Computed values

fluorinated monoclinic HfO2(-111) with a surface F density of 18.3 × 10¹⁴ cm⁻², surface Hf atom (bonded to 3 O and 5 F, and to N of the adsorbate; 1.6 Å below the adsorbate-free surface's top heavy atom) beside intact adsorbed Hf(NMe2)4, surface coverage 0.76 nm⁻²
functional: r2SCAN on r2SCAN+rVV10 geometries
remark: the surface is metastable, as it has a lower form; a bond of the surface opens
Bader charge of Hf (ground state): 2.71 e
Bader charge of Hf (with the core hole, counting its charge): 2.80 e

clean Mo(110) surface, surface Mo atom (bonded to 10 Mo, and to S of the adsorbate; 0.1 Å above the adsorbate-free surface's top heavy atom; one of 2 alike) beside intact adsorbed MeSH, surface coverage 0.89 nm⁻²
functional: r2SCAN ΔSCF on r2SCAN+rVV10 geometries
remark: its lab check passed, but had no case like this; at best metastable, as a reacted form is lower
core-level Mo 3d5/2 binding energy (from the Fermi level, calibrated to one measured line): 227.73 eV
core-level Mo 3d5/2 binding-energy shift (relative to the substrate's own line): -0.17 eV
initial-state part of the Mo 3d5/2 shift (relative to the substrate's own line): -0.06 eV
final-state (screening) part of the Mo 3d5/2 shift (relative to the substrate's own line): -0.11 eV

oxidation by aqueous H2O2 of the Si–H bond in SiGe modeled as a Si(GeH3)2(OH)–H cluster, 3 additional explicit water molecules, 1 M etchant, stepwise oxidation
functional: ωB97M-V/C-PCM//B3LYP-D4
remark: this method missed its lab check
Gibbs energy barrier at 25 °C (largest rise from the reactants or any minimum reached first): 116.3 kJ/mol
log10 of the Eyring rate per bond in s⁻¹ (25 °C, 1 mol/L of etchant): -7.6

gas-phase reaction GeMe3(nPr) → GeHMe3 + propene
functional: PBE0-D3(BJ)
magnitude of the transition state's imaginary frequency: 860 cm-1
C-H distance in the transition state (breaking bond): 1.694 Å
Ge-C distance in the transition state (breaking bond): 2.398 Å
Ge-H distance in the transition state (forming bond): 1.757 Å

Sn at the (11-21)[1-100] symmetric tilt grain boundary in hcp Ru, substituting for Ru, 4.77 solute atoms per nm²
functional: r2SCAN meta-GGA
remark: the solute changed the boundary's structure
shortest Sn-Ru distance: 2.55 Å
Bader charge of the Sn solute: 0.65 e
expansion normal to the boundary, relative to the clean one: 0.15 Å

one Rh atom on free-standing monolayer 1H-WS2 with a vacancy of one W and all its six S neighbours
functional: HSE06+rVV10 on r2SCAN+rVV10 geometries
remark: the same calculation in r2SCAN+rVV10 missed its lab check; the empty opening is metastable
binding energy (at its deepest site, against the free atom, positive if bound): 6.41 eV
energy relative to an adatom on the pristine sheet (at its deepest site): -4.03 eV

N2O/hydroxylated bixbyite Y2O3(111), bridging OH density 3.1 nm⁻², adsorbed as the whole molecule, 0.52 per square nanometre
functional: r2SCAN+rVV10
remark: not checked against measurements
adsorption energy (negative if bound): -0.39 eV

the first transition state in the aqueous cleavage of the Si-N bond of Si(OH)2-NH in the ring Si(OH)2NH(SiH2NH) (a cluster model of silicon nitride) by OH⁻, 3 further explicit waters, etchant at 1 mol/L, associative path; at this point: Si-O forms
functional: B3LYP-D4/C-PCM
Si-N distance (bond to the leaving group): 1.753 Å
magnitude of the imaginary frequency: 134 cm-1
Si-O distance (forming bond): 2.585 Å
angle between the forming bond and the bond to the leaving group: 82 degrees